DFT results

With r2SCAN+rVV10, we obtain for tricarbonyl(trimethylenemethane)ruthenium adsorbed on a full inhibitor layer of trimethoxy(phenyl)silane (bound by SiPh(OMe)3 → SiC8H11O2* + CH3O*; 1.1 per nm²), less one molecule per cell, on bare TiN(100) surface (cell footprint 1.78 nm²) (remark: its electronic state is in doubt) a shortest distance from the molecule's O to the surface's Ti of 2.42 Å, a height of the precursor's Ru above the undisturbed layer's top heavy atom of 0.9 Å and a net Bader charge of the adsorbed molecule of -0.15 e.